Calculated properties

At the r2SCAN level, the (10-11) surface of Fe2CoNi2 [R-3m] (8.5 Å film) shows a total magnetic moment per atom of 1.8 μ_B/atom.

According to PBEsol, the (110) surface of tetragonal Sc$_{2}$ZrZn [P4/mmm, No. 123] (9.0 Å thick film) has a DOS within ~0.2 eV of E$_{F}$ of 1.021 states/eV per atom.